Computed values

| Formula | System | Functional | Remark | Result |
|---|---|---|---|---|
| the aqueous cleavage of the Si-N bond of Si(CH3)(NH2)2-NHSiH3 (a cluster model of SiCN) by H3PO4 | 3 further explicit waters, etchant at 1 mol/L, associative path | ωB97M-V/SMD//B3LYP-D4 | this method missed its lab check; the change with temperature is unreliable; probably overstates the barrier, as another protonated group would leave first; ωB97M-V's Si-N barriers are far below those from measured etch rates | Gibbs free energy barrier at 80 °C (largest rise from the reactants or any preceding minimum) 64.0 kJ mol⁻¹; log10 of the pseudo-first-order Eyring rate constant per bond in s⁻¹ at 80 °C and 1 mol/L etchant 3.4; Gibbs free energy barrier at 160 °C (largest rise from the reactants or any preceding minimum) 66.2 kJ mol⁻¹; log10 of the pseudo-first-order Eyring rate constant per bond in s⁻¹ at 160 °C and 1 mol/L etchant 5.0 |
| the aqueous oxidation of the Si-C bond of Si(OH)3-CH2SiH3 (a cluster model of SiC or SiCO) by H2O2 with F⁻ | 3 further explicit waters, etchant at 1 mol/L, its parts already together, multistep oxidation | ωB97M-V/SMD//B3LYP-D4 | this method missed its lab check; the change with temperature is unreliable | Gibbs free energy barrier at 80 °C (largest rise from the reactants or any preceding minimum) 168.1 kJ mol⁻¹; log10 of the Eyring rate constant per bond (s⁻¹) at 80 °C and 1 M preassociated etchant -12.0 |
| Si–N bond scission by aqueous HF/CH3COOH in the SiN_x model cluster Si(OH)₃-NHSiH₃ | 3 further explicit waters, etchant at 1 mol/L, its parts already together, associative path | ωB97M-V/SMD//B3LYP-D4 | this method missed its lab check; the change with temperature is unreliable; ωB97M-V's Si-N barriers are far below those from measured etch rates | Gibbs free energy barrier at 80 °C (largest rise from the reactants or any preceding minimum) 47.0 kJ mol⁻¹; log10 of the Eyring rate constant per bond (s⁻¹) at 80 °C and 1 M preassociated etchant 5.9 |
| Ge–O bond-breaking reaction between HF and GeH₃-OH with participation of H₃O⁺ under aqueous conditions | 3 further explicit waters, etchant at 1 mol/L, its parts already together, associative path | ωB97M-V/SMD//B3LYP-D4 | this method missed its lab check; the change with temperature is unreliable; rough, as its top isn't a saddle | Gibbs free energy barrier at 80 °C (largest rise from the reactants or any preceding minimum) 23.1 kJ mol⁻¹; log10 of the Eyring rate constant per bond (s⁻¹) at 80 °C and 1 M preassociated etchant 9.5 |
| aqueous Si–N cleavage of the Si(OH)₃-NH₂ cluster model of SiN_x with water as the reactant and H₂SO₄ as the promoter | 3 further explicit waters, etchant at 1 mol/L, its parts already together, associative path | ωB97M-V/SMD//B3LYP-D4 | this method missed its lab check; the change with temperature is unreliable; ωB97M-V's Si-N barriers are far below those from measured etch rates | ΔG‡(80 °C, largest rise from reactants or any earlier minimum, incl. off-path) 30.4 kJ mol⁻¹; log10 of the Eyring rate constant per bond (s⁻¹) at 80 °C and 1 M preassociated etchant 8.4; ΔG‡(160 °C, largest rise from reactants or any earlier minimum, incl. off-path) 29.4 kJ mol⁻¹; log10 of the Eyring rate constant per bond (s⁻¹) at 160 °C and 1 M preassociated etchant 9.4 |
| Ge-O bond breaking by HF₂⁻(aq) in GeO₂ modeled as a GeCl(OH)₂-OGeH₃ cluster | 3 further explicit waters, etchant at 1 mol/L, associative path | ωB97M-V/SMD//B3LYP-D4 | this method missed its lab check; the change with temperature is unreliable | Gibbs free energy barrier at 80 °C (largest rise from the reactants or any preceding minimum) 36.7 kJ mol⁻¹; log10 of the pseudo-first-order Eyring rate constant per bond in s⁻¹ at 80 °C and 1 mol/L etchant 7.4 |
| aqueous reaction Si(NH₂)₃-N(SiH₃)₂ + F⁻ + NH₄⁺ (Si–N cleavage, silicon nitride cluster model) | 3 further explicit waters, etchant at 1 mol/L, its parts already together, associative path | ωB97M-V/SMD//B3LYP-D4 | this method missed its lab check; the change with temperature is unreliable; probably overstates the barrier, as another protonated group would leave first; ωB97M-V's Si-N barriers are far below those from measured etch rates | Gibbs free energy barrier at 80 °C (largest rise from the reactants or any preceding minimum) 69.5 kJ mol⁻¹; log10 of the Eyring rate constant per bond (s⁻¹) at 80 °C and 1 M preassociated etchant 2.6 |
| aqueous-phase HOCl oxidation of the Ge-H bond in the GeH(GeH₃)₂-H cluster model of Ge | 3 further explicit waters, etchant at 1 mol/L, one-step oxidation | ωB97M-V/SMD//B3LYP-D4 | this method missed its lab check; the change with temperature is unreliable; B3LYP-D4 and ωB97M-V disagree, so the saddle may be misplaced; ωB97M-V's barriers for Ge and SiGe are far above those from measured etch rates | Gibbs free energy barrier at 80 °C (largest rise from the reactants or any preceding minimum) 134.8 kJ mol⁻¹; log10 of the pseudo-first-order Eyring rate constant per bond in s⁻¹ at 80 °C and 1 mol/L etchant -7.1 |